Within HSE06, a N_As-Vac_Ga pair in gallium arsenide (charge -1, spin 1, about Cs symmetry, nucleus: As with 4 Ga at 2.45 to 2.48 Å, 4.08 Å from the atom with the most spin, mean of 2 alike) is found to have an eQV_zz/h at the ⁷⁵As nucleus of 13.5 MHz, a η_EFG of 0.46, a net unpaired spin inside the atomic Voronoi polyhedron of 0.043 electrons, a s-projected spin magnetization within the atom's PAW sphere of 0.001 electrons and a site-projected net spin of p character (PAW sphere) of 0.025 electrons.